Simulation summary

Q: What does PBEsol, Reuss's bound at 300 K give for UMoC$_{2}$ (Pnma)?
A: The bulk modulus in the Reuss approximation at 300 K calculated with the PBEsol functional is 261.0 GPa.

Task: estimate the HSE06 result for chalcopyrite MgSiAs2 (I-42d).
Answer: volume 23.4 Å³ per atom

Q: What does r2SCAN+rVV10 give for ZrBi2 (Pnnm)?
A: The bulk modulus K is 78 GPa.

Task: estimate the r2SCAN result for ordered TiGe$_{0.75}$Si$_{0.25}$ (P2$_{1}$/m).
Answer: ħω_p (r²SCAN) 2.02 eV, r2SCAN resistivity of a square wire of width 8 nm at 300 K 72.8 μΩ cm, r2SCAN electron-phonon resistivity at 77 K in the Ziman approximation 3.17 μΩ cm, Drude relaxation time at 300 K (r2SCAN) 38.6 fs, phonon-limited temperature coefficient of resistivity α (r2SCAN, 300 K) 0.394 % per K and resistivity anisotropy ρ$_{max}$/ρ$_{min}$ (r2SCAN) 1.09